Calculated properties

Q: What does r²SCAN+rVV10 give for a Pb_Ga center in Ga₄NPAs₂ (I4̄2m, tetragonal) (1 of 16 replaced)?
A: The substitution energy E_sub is 2.18 eV.

Q: What does hybrid DFT (HSE06) give for an Al_Sn center in La₅Ir₂Sn (Fmmm, orthorhombic) (1 of 4 replaced)?
A: The substitution energy E_sub is 1.44 eV.

Task: estimate the GAM result for a Sb_Si center in HfGeSiN₄ (I2₁2₁2₁, orthorhombic) (1 of 4 replaced) (remark: doubtful: it relaxed to a cell whose proportions differ from the given one's by over 8%).
Answer: substitution energy E_sub 4.79 eV

Task: estimate the DFT (r2SCAN) result for an As_Co center in gamma′-TaCo₃ (1 of 24 replaced).
Answer: substitution energy E_sub -0.16 eV

Task: estimate the DFT (PBEsol) result for an In_Sn center in Hf₅SnSb₂ (C2/c, monoclinic) (1 of 4 replaced).
Answer: substitution energy E_sub 0.30 eV

Q: What does hybrid DFT (HSE06) give for a Ti_V center in VWTaC₃ (P3m1, trigonal) (1 of 4 replaced)?
A: The substitution energy E_sub is -1.59 eV.

Q: What does PET-OMAD-S (machine-learned potential) give for a Ge_Bi center in Ti₆PdBi (Pm3̄, cubic) (1 of 4 replaced)?
A: The substitution energy E_sub is -1.29 eV.

Task: estimate the r²SCAN+rVV10 result for Cd substituting for V in A15 V3Pd (Pm-3n) (1 in 24).
Answer: substitution energy E_sub 0.88 eV